{"compound": "planar-constrained hexagonal h-BeO with 50% of the cations replaced by Mg", "system": "relaxed lattice parameters and positions (zero stress), one Be24Mg24O48 SQS, no configurational averaging", "method": "r²SCAN+rVV10", "mean Bader charge on Be atoms [e]": 1.76, "mean Bader charge on Mg atoms [e]": 1.74, "mean Bader charge on O atoms [e]": -1.75}
{"compound": "monoclinic (P21/c) HfO2 with Be on 3.12% of the cation sites and compensating vacancies on 1.56% of the O sites", "system": "clamped to the polar phase's (111) plane at -2% biaxial strain, in its own lowest orientation, one quasi-random Hf31BeO63 cell", "method": "r²SCAN+rVV10", "remark": "the monoclinic phase is strongly distorted", "mean Bader charge on Be atoms [e]": 1.76, "mean Bader charge on Hf atoms [e]": 2.72, "mean Bader charge on O atoms [e]": -1.37}